Simulation summary

With LDA, we obtain for a neutral Ar interstitial in Ca2MnBr6 (P-31m) (27-atom cell) a calculated largest eigenvalue gap in the neighborhood of the Fermi level of 1.738 eV and a calculated energy gap between occupied and unoccupied states of 1.738 eV. Calculations on the (110) surface plane of Ir2ZnGa (P4/mmm, tetragonal) (slab thickness = 10.6 Å) with r²SCAN+SOC (remark: doubtful) yield a DOS near EF (about ±0.2 eV) of 0.533 states/eV per atom. Calculations on zinc substituting for gold in Pt2Au2Cu3 (P-1, triclinic) (sublattice concentration 1/8) with HSE12s yield a DOS near EF (about ±0.4 eV) of 0.263 states/eV per atom. With r²SCAN+D3(BJ), we obtain for Cd2Sn4Zn2O7N (P1, triclinic) (closely spaced impurity pair) (remark: doubtful: the reference from which the result counts may be unsound) a pair binding energy (negative = bound) of 0.197 eV.